With r2SCAN+SOC, we obtain for a neutral C vacancy (site 3 of 6) in Nb2W3MoC6 (Pmm2) (48-atom cell, from the pure elements) (remark: doubtful: it includes the strain energy of another functional's geometry) a formation energy E_f of 1.95 eV.
Calculations on the neutral hydrogen interstitial (Hᵢ) in intermetallic YPdAl₅ (P4/mmm) (28 atoms per supercell, pure elements as reference) with HSE (remark: doubtful: it includes the strain energy of another functional's geometry) yield a formation energy E_f of 0.19 eV.
Calculations on a neutral arsenic-site vacancy (V(As)) (site 2 of 2) in Ga₃PAsSb (P3m1) (36 atoms per supercell, pure elements as reference) with r²SCAN (remark: doubtful) yield a formation energy E_f of 2.77 eV.
With DFT-LDA, we obtain for a neutral silicon-on-silver antisite defect (Si(Ag)) in BaAgSi (barium silver silicide) (Immm) (24 atoms per supercell, pure elements as reference) (remark: doubtful: it includes the strain energy of another functional's geometry) a formation energy E_f of -0.36 eV.
With DFT-LDA, we obtain for a neutral tellurium-site vacancy (V(Te)) (next to 4 Hg) in CdHg₂ZnTe₄ (cadmium mercury zinc telluride) (R3m) (32 atoms per supercell, pure elements as reference) (remark: doubtful: it includes the strain energy of another functional's geometry) a formation energy E_f of 3.14 eV.
Calculations on a neutral nickel-site vacancy (V(Ni)) in SrNi₂As₂O₈ (R-3) (52 atoms per supercell, pure elements as reference) with r2SCAN+rVV10 (remark: doubtful: it includes the strain energy of another functional's geometry) yield a formation energy E_f of 4.26 eV.
Calculations on a neutral gallium-site vacancy (V(Ga)) in intermetallic Mo₆PtGa (Pm-3) (32 atoms per supercell, pure elements as reference) with GGA-PBEsol yield a formation energy E_f of 3.79 eV.
Calculations on a neutral yttrium-site vacancy (V(Y)) (site 2 of 2) in Y₂ScInN₄ (yttrium scandium indium nitride) (C2/m) (32 atoms per supercell, pure elements as reference) with MACE-MPA-0+D3(BJ) (machine-learned potential) yield a formation energy E_f of 7.20 eV.
With PET-OMAD-S (machine-learned potential), we obtain for a neutral Sb-on-In antisite (next to 3 As and 1 Sb) in In3Al3As4Sb2 (Cm) (36-atom cell, from the pure elements) a formation energy E_f of 1.36 eV.
With mBEEF, we obtain for a neutral B interstitial in CaPt3B (P-31m) (30-atom cell, from the pure elements) (remark: doubtful: it includes the strain energy of another functional's geometry) a formation energy E_f of 0.05 eV.
Calculations on a neutral silicon-on-molybdenum antisite defect (Si(Mo)) in VW₂MoSi₈ (vanadium tungsten molybdenum silicide) (P4/mmm) (48 atoms per supercell, pure elements as reference) with r2SCAN+SOC (remark: doubtful: it includes the strain energy of another functional's geometry) yield a formation energy E_f of 5.69 eV.
Calculations on a neutral oxygen-site vacancy (V(O)) (site 8 of 9) in La₅LuO₉ (lanthanum lutetium oxide) (P3m1) (45 atoms per supercell, pure elements as reference) with HSE (remark: doubtful: it includes the strain energy of another functional's geometry) yield a formation energy E_f of 6.84 eV.
With PET-OMAD-S (machine-learned potential), we obtain for a neutral strontium-site vacancy (V(Sr)) in Sr₂Pt₃InGe₄ (strontium platinum indium germanide) (P-4m2) (30 atoms per supercell, pure elements as reference) a formation energy E_f of 3.53 eV.
With GGA-PBEsol, we obtain for a neutral aluminum-site vacancy (V(Al)) in Zr₆AlO (zirconium aluminum oxide) (R-3) (32 atoms per supercell, pure elements as reference) a formation energy E_f of 3.72 eV.
Calculations on a neutral gold-site vacancy (V(Au)) (4-fold site) in intermetallic CaAu₂GaAl (P4/nmm) (30 atoms per supercell, pure elements as reference) with SevenNet-0 (machine-learned potential) yield a formation energy E_f of 0.79 eV.
Calculations on a neutral lead-site vacancy (V(Pb)) in Sr₂TiPbO₆ (strontium titanium lead oxide) (P2₁/c) (40 atoms per supercell, pure elements as reference) with r2SCAN+rVV10 yield a formation energy E_f of 7.95 eV.
Calculations on a neutral yttrium-on-aluminum antisite defect (Y(Al)) in ordered YGa₁.₅Al₁.₅ (R-3m) (32 atoms per supercell, pure elements as reference) with HSE (remark: doubtful: it includes the strain energy of another functional's geometry) yield a formation energy E_f of 1.01 eV.
Calculations on a neutral Ga-on-Al antisite in InGa2Al2N5 (Imm2) (30-atom cell, from the pure elements) with MACE-MPA-0 (machine-learned potential) yield a formation energy E_f of 1.89 eV.
Calculations on a neutral palladium-site vacancy (V(Pd)) (15-fold site) in intermetallic Pd₅Al₃ (P6₃/mcm) (Al-rich case, periodic cell with 32 atoms) with r²SCAN yield a formation energy E_f of 0.39 eV.
Calculations on neutral interstitial tellurium (Teᵢ) in Pb₇Se₄Te₃ (Immm) (28 atoms per supercell, pure elements as reference) with DFT-LDA (remark: doubtful: it includes the strain energy of another functional's geometry) yield a formation energy E_f of 1.20 eV.
With SevenNet-0 (machine-learned potential), we obtain for a neutral indium-site vacancy (V(In)) (next to 2 Hg and 4 Te) in In₄HgTe₃ (indium mercury telluride) (P2/c) (32 atoms per supercell, pure elements as reference) a formation energy E_f of 0.21 eV.
Calculations on a neutral cadmium-on-antimony antisite defect (Cd(Sb)) in CdSnAsSb (I2₁2₁2₁) (32 atoms per supercell, pure elements as reference) with N12 (remark: doubtful: it includes the strain energy of another functional's geometry) yield a formation energy E_f of 1.11 eV.
Calculations on a neutral hafnium-on-aluminum antisite defect (Hf(Al)) in Hf₃Rh₂NiInAl₂ (Cm) (27 atoms per supercell, pure elements as reference) with PET-MAD-S 1.6 (machine-learned potential) yield a formation energy E_f of 1.23 eV.
Calculations on neutral interstitial cesium (Csᵢ) in Cs₂Hg₃Se₄ (cesium mercury selenide) (C2/m) (36 atoms per supercell, pure elements as reference) with DFT-LDA (remark: doubtful: it includes the strain energy of another functional's geometry) yield a formation energy E_f of -0.44 eV.